Calculated properties

* (001)-oriented orthorhombic Pb2CdS3 surface in Cmcm, no. 63, 5.8 Å film: MS1 (remark: doubtful: it includes the strain energy of another functional's geometry) specific surface energy 0.11 J/m2
* (110)-oriented tetragonal BeOsSi surface in I4mm, no. 107, 10.5 Å film: r2SCAN specific surface energy 2.32 J/m2
* (10-10)-oriented hexagonal Y2SnC surface in P6_3/mmc, no. 194, 6.2 Å film: WC (remark: doubtful: it includes the strain energy of another functional's geometry) specific surface energy 1.44 J/m2
* (100)-oriented tetragonal BaFeP surface in P4/nmm, no. 129, 5.7 Å film: r2SCAN specific surface energy 0.78 J/m2
* (10-10)-oriented hexagonal Sr2Au3Ga6 surface in P-62m, no. 189, 13.6 Å film: r2SCAN+rVV10 (remark: doubtful: it includes the strain energy of another functional's geometry) specific surface energy 0.99 J/m2
* (110)-oriented tetragonal TaMn4Al3 surface in P4/mmm, no. 123, 6.3 Å film: r2SCAN specific surface energy 1.77 J/m2
* (100)-oriented tetragonal CaSc2Pd2 surface in P4/mbm, no. 127, 11.7 Å film: PET-MAD-S 1.6 (machine-learned potential) specific surface energy 1.19 J/m2
* La2Ti2O7 in C2/m, (110) surface, 5.8 Å film: PBEsol specific surface energy 0.85 J/m2